Calculated properties

According to r2SCAN+rVV10, the reaction Ru(dmbd)(CO)3 → Ru(dmbd)(CO)2* + CO* (Ru(dmbd)(CO)3 = tricarbonyl(2,3-dimethylbutadiene)ruthenium) at a full inhibitor layer of butanal (bound by butanal → C4H7O* + ½ H2; 5.6 per nm²) on clean TiN(100) surface (1.78 nm² supercell) (remark: not checked against measurements; the inhibitors move aside, over an unknown barrier) has a ΔE, separated reactants → adsorbed products of 1.89 eV. According to HSE06 on r2SCAN+rVV10 geometries, Hf on the Zr sublattice at the 180° domain boundary on (110) in polar orthorhombic Hf0.5Zr0.5O2 (Pca2_1, No. 29) (with the tetragonal pattern reversed and the polar layers in register, cations ordered in planes that alternate along c, charge 0, defect at (0.5, 0, 0.5) of the non-polar parent's cell, one defect per 74 Å² of wall) (remark: not checked against measurements) has a binding energy between defect and domain wall, Eb > 0 for attraction of 0.006 eV and an absolute energy difference between the two domains of 0.001 eV.